{"formula": "Br-adsorbed Si(100) (θ = 5.1 Br/nm², clean starting surface: p(2×2), buckled dimers)", "case": "removal of one surface atom as SiBr(g), 1.18 nm² cell", "xc": "RPBE//r2SCAN+rVV10", "remark": "not checked against measurements; an upper bound", "removal energy (at the easiest site found, with any ligands taken from the surface) [eV]": 4.86}
{"formula": "initially bare Si0.5Ge0.5(100), with buckled dimers (p(2×2)), after adsorbing 16.3 F per nm²", "case": "removal of one surface atom as GeF4(g), 1.23 nm² cell", "xc": "r2SCAN+rVV10", "remark": "not checked against measurements; a rebuilt layer, which a real surface needn't reach; an upper bound; one random arrangement of the alloy", "removal energy (at the easiest site found, with any ligands taken from the surface) [eV]": 4.73}
{"formula": "copper (110) surface, bare before adsorption, with 16.7 × 10¹⁴ S atoms/cm² adsorbed", "case": "removal of one surface atom as Cu(g), 0.72 nm² cell", "xc": "RPBE//r2SCAN+rVV10", "remark": "not checked against measurements; a rebuilt layer, which a real surface needn't reach; an upper bound", "removal energy (at the easiest site found, with any ligands taken from the surface) [eV]": 3.12}